Q: What does DFT-r2SCAN give for LiRh2NiC (No. 123) (fixed MgRh2NiC cell)?
A: The average nearest-neighbor distance is 2.114 Å and the Li-site bond length averaged over the 12 nearest neighbours is 2.795 Å.

Task: estimate the SOGGA result for InGa3P3Sb (No. 156) (at 2 GPa).
Answer: lowest q = 0 optical phonon frequency ν_opt (minus sign if imaginary) 37.07 cm⁻¹